Simulation summary

Crystal, Symmetry, Theory, Shear modulus [GPa], Young's modulus [GPa]
Cu3VO6, Cmc21, r²SCAN+U, 32, 82
tetragonal CdNi4, #87, r²SCAN, 60, 161
cubic Li2NaSb, #225, r²SCAN+rVV10, 27, 63
orthorhombic ZnSc4S2, #63, r²SCAN, 45, 116